Calculated properties

r²SCAN run on amorphous InGaZnO4, O atom (bonded to 1 In and 2 Ga; 2.43 Å from the defect) at an O vacancy (charge +2; the missing O was bonded to 3 In and 1 Ga; nearest metals Ga at 2.1 Å, In at 2.3 Å, In at 2.4 Å, In at 2.5 Å and Zn at 3.1 Å) (remark: not checked against measurements; a learned potential made the glass; includes a lasting rearrangement of the glass; without the cell's charged background, about 0.2 eV higher per unit of positive charge; with the core hole its sign may differ) finished: O 1s binding energy shift in the initial-state approximation, relative to the O mean in the pristine film = 0.24 eV, initial-state contribution to the O 1s binding energy shift, referenced to the same atom with no defect present = 0.53 eV